DFT results

We ran r2SCAN+D3(BJ) on trigonal HfPtSSe$_3$ (P3m1, No. 156) ((0001) in-plane biaxial strain of +4.5%) and found that its frequency of the lowest Γ-point optical mode (negative values denote imaginary frequencies) is 23.84 cm^-1.

When rhombohedral CaBi$_2$ZrO$_6$ (R3, No. 146) (pressurized to 3 GPa) is calculated with r2SCAN+D3(BJ), the frequency of the lowest Γ-point optical mode (negative values denote imaginary frequencies) is 79.87 cm^-1, the average electronic part of the relative permittivity is 5.304, the zero-frequency electronic refractive index (directional average) is 2.303 and the birefringence (n$_e$ − n$_o$) is -0.077.